ordered Ge0.5Sn0.5I2, sheet by GGA-PBE → VBM depth below vacuum 5.82 eV
CoAg (space group P63/mmc), spins alternating (11-20) planes by GGA-PBE → computed band gap Eg 0.00 eV
InGaSSe (space group P3m1) by DFT-LDA → hole effective mass (harmonic mean over directions) 0.172 m_0
InGaAlP3 (space group Cm), -4.5% uniaxial strain along [010], other dimensions held by GW (G₀W₀@PBE) → computed direct gap Eg,dir 1.889 eV
VWO5 (space group I4mm), on the lattice of HfWO5 by GGA-PBE → net spin moment 0.14 Bohr magnetons per atom
TiSi5N8 (space group R-3m) by GFN1-xTB (tight binding) → hole effective mass (harmonic mean over directions) 0.797 m_0, VRH shear modulus G 161.7 GPa, Hill Young's modulus EH 395.7 GPa, elastic constant C11 462.9 GPa, elastic constant C12 106.6 GPa
In2Ga2Se3Te (space group P3m1) by r2SCAN+D4 → computed band gap Eg 0.56 eV
Sc2Ge2Te5 (space group P-3m1) by GGA-PBE (remark: doubtful: it includes the strain energy of another functional's geometry) → E_f -0.67 eV atom⁻¹